Formula & Symmetry & Functional & Remark & Result \\
\hline
NiAs-type IrSn & - & r2SCAN & - & magnetic moment 0.0 μB per atom \\
BiThO3(IO3) & Pca2_1, No. 29 & r2SCAN+D4 & - & volume 15 Å³/atom \\
NaPd2In & I4/mmm & PBEsol & - & direction-averaged CLTE (PBEsol, full QHA, T = 300 K) 20.2 10⁻⁶/K; fraction of the positive contribution to thermal expansion canceled by modes with negative Grüneisen parameters at 300 K (PBEsol) 0.0 % \\
USb2O6 & C2/m, No. 12 & r2SCAN+rVV10 & or more & effective electron mass mn* in the direction of largest mass 50 m_e \\